Within RPBE//rev-vdW-DF2, adsorbed MoO2Br2 on the Si-terminated tetragonal-phase MoSi2(112) slab with a preadsorbed CH3 coverage of 6.5 nm⁻² (1.24 nm² cell) (remark: the layer has a lower arrangement that the search missed; may include a further rebuilding of the surface; a rough estimate, and no saddle; the path's top lies elsewhere) is found to have an energy to press the molecule through the layer, relative to the gas of 1.98 eV.